* tetragonal HoRh2Si2 [I4/mmm, #139], (001) slab: RPBE adsorption energy of H by RPBE -0.22 eV, adsorption energy of CO by RPBE -1.468 eV, adsorption energy of H less that of CO by RPBE 1.24 eV
* 1T-NbTe2 [P-3m1], (0001) surface: RPBE adsorption energy of H by RPBE 0.77 eV, adsorption energy of OH by RPBE 1.61 eV, adsorption energy of H less that of OH by RPBE -0.83 eV
* TbNi3As2 [C2/m], (11-3) surface: RPBE adsorption energy of H by RPBE -0.54 eV, adsorption energy of S by RPBE -1.66 eV, adsorption energy of H less that of S by RPBE 1.12 eV
* rhombohedral Pt3Ag2 [R-3m, #166], (0001) slab: RPBE adsorption energy of H by RPBE 0.27 eV, adsorption energy of CO by RPBE 0.00 eV, adsorption energy of H less that of CO by RPBE 0.27 eV
* Ca3Ni2In3 [C2/m], (100) surface: RPBE adsorption energy of H by RPBE -0.152 eV, adsorption energy of CO by RPBE -0.43 eV, adsorption energy of H less that of CO by RPBE 0.28 eV
* hexagonal Nd7Ni5In6Ge3 [P-6, #174], (10-10) slab: RPBE adsorption energy of H by RPBE -0.33 eV, adsorption energy of OH by RPBE -1.42 eV, adsorption energy of H less that of OH by RPBE 1.09 eV
* tetragonal Fe5Pt4 [I4/mmm, #139], (110) slab: RPBE adsorption energy of H by RPBE -0.24 eV, adsorption energy of S by RPBE -1.50 eV, adsorption energy of H less that of S by RPBE 1.25 eV
* rhombohedral Cs2Pd2Ag [R-3m, #166], (0001) slab: RPBE adsorption energy of H by RPBE 0.19 eV, adsorption energy of S by RPBE -0.851 eV, adsorption energy of H less that of S by RPBE 1.04 eV
* tetragonal Ta5Ga3 [I4/mcm, #140]: RPBE adsorption energy of H by RPBE -1.07 eV
* monoclinic SrSb2 [P21/m, #11], (10-2) slab: RPBE adsorption energy of H by RPBE 0.24 eV, adsorption energy of OH by RPBE -1.18 eV, adsorption energy of H less that of OH by RPBE 1.43 eV
* Mn23B6 [Fm-3m], (111) surface: RPBE adsorption energy of H by RPBE -0.58 eV, adsorption energy of Cl by RPBE -1.60 eV, adsorption energy of H less that of Cl by RPBE 1.02 eV
* Ag2HgSnSe4 [I-42m], (001) surface: RPBE (remark: relaxed again to a volume 10% larger than its try's) adsorption energy of H by RPBE 0.66 eV